Compound, Symmetry, Method, Result, expt.
KH3CO, P21/m, r²SCAN, average volume per atom 11.1 Å³/atom, -
palladium mercury germanide Pd2HgGe, Cmcm, r²SCAN, enthalpy of formation -0.28 eV atom⁻¹, -
KTi2F6, P4/nmm, r²SCAN+U, D_calc 3.01 g/cm³; E_compound − E_competing phases 41 meV per atom, -
calcium lutetium aluminum oxide CaLuAlO4, C2, r²SCAN, average volume per atom 11.1 Å³/atom, -
AsP, P213, r²SCAN, magnetic moment per atom 0.00 μB/atom, -
iron tin sulfide Fe2SnS4, I4, r²SCAN, average volume per atom 22.7 Å³/atom, -
LiMn2O4, Imma, r²SCAN+U, D_calc 4.26 g/cm³; E_compound − E_competing phases 2 meV per atom, "LiMn2O4 (spinel, Fd-3m): density 4.2 g/cm³ (theoretical (X-ray) density)"
europium yttrium beryllium silicide Eu2YBe2Si4, P-3m1, r²SCAN, bulk modulus K 76 GPa, -
Mg8O7(OH)2, P-1, r²SCAN+rVV10, enthalpy of formation -2.69 eV atom⁻¹, -
strontium gadolinium nickel oxide SrGdNiO4, I4mm, r²SCAN, enthalpy of formation -2.62 eV atom⁻¹, -
scandium copper silicide ScCu2Si2, I4/mmm, PBE, enthalpy of formation -0.50 eV atom⁻¹, -
RbBaPaZrO6, P4/nmm, HSE06, calculated energy band gap 4.53 eV, -
ytterbium titanium sulfide Yb2TiS4, Cmmm, r²SCAN, maximum atomic magnetic moment μ_max 0.52 μB; saturation magnetization 0.00 T; absolute DOS spin polarization at EF 99 %, -
B-type Pm2O3, -, PBEsol, average volume per atom 15.0 Å³/atom, -
Cs2NaCeBr6, Fm-3m, r²SCAN+rVV10, average volume per atom 37.2 Å³/atom, -
Ba3SbBr3, Pm-3m, HSE06, calculated smallest direct gap 1.55 eV, -